Task: estimate the PBE result for ScRhTe (F-43m).
Answer: net spin moment 0.00 Bohr magnetons per atom

Q: What does r²SCAN+rVV10 give for Hf2ON2 (Pnma)?
A: The net spin moment is 0.00 Bohr magnetons per atom.

Task: estimate the r²SCAN result for Li2TlGaO4 (I-42m).
Answer: net spin moment 0.00 Bohr magnetons per atom

Task: estimate the PBE result for Ti3O4 (I-43d).
Answer: net spin moment 0.00 Bohr magnetons per atom

Q: What does r²SCAN give for Li6GeS (I4_1/amd)?
A: The net spin moment is 0.00 Bohr magnetons per atom.

Q: What does PBE give for Tl2CrO4 (C2/m)?
A: The net spin moment is 0.00 Bohr magnetons per atom.

Task: estimate the r²SCAN+rVV10 result for ThP2O7 (R-3).
Answer: net spin moment 0.00 Bohr magnetons per atom

Q: What does PBE give for Ni2AlSi (Pmc21)?
A: The net spin moment is 0.00 Bohr magnetons per atom.

Q: What does r²SCAN+U+rVV10 give for WCl3 (C2/m)?
A: The net spin moment is 0.00 Bohr magnetons per atom.

Q: What does r²SCAN+U give for Ni2TeO6 (P312)?
A: The net spin moment is 0.00 Bohr magnetons per atom.

Q: What does r²SCAN give for Cu2Fe3PdO8 (R-3m) (remark: the magnetic order is undecided)?
A: The net spin moment is 0.43 Bohr magnetons per atom.

Task: estimate the r²SCAN result for B3O4F (Pna2_1).
Answer: net spin moment 0.00 Bohr magnetons per atom

Task: estimate the PBE result for KFeF4 (Pmm2).
Answer: net spin moment 0.27 Bohr magnetons per atom

Q: What does PBE give for Ca2Au2O5 (P42/m)?
A: The net spin moment is 0.00 Bohr magnetons per atom.

Q: What does r²SCAN+D3 give for perovskite SrBiO3?
A: The net spin moment is 0.00 Bohr magnetons per atom.

Task: estimate the r²SCAN result for HfO2 (I4/m).
Answer: net spin moment 0.00 Bohr magnetons per atom